Simulation summary

formula, symmetry, system, functional, remark, ⁶⁷Zn electric quadrupole coupling e²qQ/h [MHz], electric field gradient asymmetry parameter, ∫(ρ↑ − ρ↓) dV over the atom's Voronoi cell [electrons], s-orbital spin population in the atom's PAW sphere [electrons], spin-up minus spin-down p occupation in the atom's PAW sphere [electrons], d-projected spin magnetization within the atom's PAW sphere [electrons]
wurtzite ZnO, P63mc, "Na on Zn's site next to S on O's site, charge 0, spin 1/2, about C3v symmetry, nucleus: Zn with 4 O at 1.98 Å, 3.15 Å from the atom with the most spin", hybrid DFT (HSE06), this charge is never the stable one, 1.83, 0.00, 0.000, -0.002, -0.002, 0.001